First-principles data

HSE06 ΔSCF on r²SCAN+rVV10 geometries predicts that a surface Ti atom (bonded to 5 O, and to N of the adsorbate; 0.4 Å below the adsorbate-free surface's top heavy atom) beside the adsorbed product of the step SiH3* → SiH2* + H* (earlier: SiH3(NiPr2) dissociates at its bond to NiPr2) on bare, unpassivated (101) surface of the anatase polymorph of TiO2 (coverage = 0.86/nm2) (remark: its lab check passed, but had no case like this; its calibration, in a metal, may not carry over; the product may have lower forms; less sure for a transition metal in a compound) has a core-level Ti 2p3/2 binding energy (from the vacuum level of the adsorbate-free surface, calibrated to one measured line) of 462.80 eV. r²SCAN ΔSCF on r²SCAN+rVV10 geometries predicts that a surface Ti atom (bonded to H and 5 N; 0.1 Å above the adsorbate-free surface's top heavy atom; one of 2 alike) beside the adsorbed product of the step H2 → H* + H* (H2 dissociates at a bond to H) on clean TiN(100) (coverage = 0.86/nm2) (remark: its lab check passed, but had no case like this; its calibration, in a metal, may not carry over; the product may have lower forms) has a core-level Ti 2p3/2 binding energy (from the Fermi level, calibrated to one measured line) of 455.01 eV. r²SCAN ΔSCF on r²SCAN+rVV10 geometries predicts that a surface Ti atom (bonded to 8 Si, and to Br of the adsorbate; 0.1 Å above the adsorbate-free surface's top heavy atom; one of 2 alike) beside reacted Br2 (split into 2 × Br (on Ti)) on bare, unpassivated (001) surface of the C54 polymorph of TiSi2 (coverage = 0.64/nm2) (remark: its lab check passed, but had no case like this; the thin slab distorts; the surface is metastable, as it has a lower form; its calibration, in a metal, may not carry over; other products may be lower) has a core-level Ti 2p3/2 binding energy (from the Fermi level, calibrated to one measured line) of 454.24 eV.